r2SCAN+rVV10 run on pristine AlN(10-10), surface Al atom (bonded to 3 N, and to Br of the adsorbate; 0.1 Å above the adsorbate-free surface's top heavy atom) beside reacted HBr (split into Br (on Al) and H (on N)), θ = 1.08 nm⁻² (remark: other products may be lower) finished: smallest bond length d(Al–N) = 1.88 Å, longest Al–N bond = 1.91 Å, interatomic distance of the Al-Br bond (substrate to adsorbate) = 2.31 Å